[MACE-MPA-0 (machine-learned potential)] AuAg2In [Fm-3m], at 3 GPa: average volume per atom = 18.4 A^3/atom